Calculations on triclinic Bi₇TiSi₈O₂₈ (P1) with r²SCAN yield a volume of 13.2 Å³ per atom.